When diiron trioxide (C2/m, No. 12) is calculated with r2SCAN+U, the energy relative to competing phases is 57 meV per atom.
When ZnInNS (R3m, No. 160) (temperature: 300, grain: 20) is calculated with r2SCAN+rVV10, the c-axis κ_lat at room temperature from first-principles Boltzmann transport (r²SCAN) is 17.53 W m-1 K-1.
When a (100) slab of hafnium zirconium tantalum oxide Hf2Zr6Ta2O21 (Ima2, No. 46) is calculated with r2SCAN, the γ_surf is 1.6 J m⁻².
When ruthenium ditelluride (P-31m, No. 162) is calculated with r2SCAN, the magnetic moment is 0.0 μB/atom.
When intermetallic W3Mn (Fm-3m, No. 225) is calculated with r2SCAN+rVV10, the largest atomic magnetic moment is 2.69 μ_B, the magnetization is 0.35 T, the modulus of the electron spin polarization P(EF) is 48 % and the min(E_non-FM) − EFM is 82 meV per magnetic atom.
When the (100) surface of Si2Te3 (C2/c) is calculated with r2SCAN, the γ_surf is 0.0 J m⁻².
We ran r2SCAN on a (0001) slab of tin tantalum sulfide SnTaS2 (P-6m2, No. 187) and found that its γ_surf is 0.4 J m⁻².
We ran HSE06 with spin-orbit coupling where it matters, at 300 K on ordered GaSe0.5S0.5 (P63mc, No. 186) and found that its HSE06 electron DOS mass is 1.41 mₑ.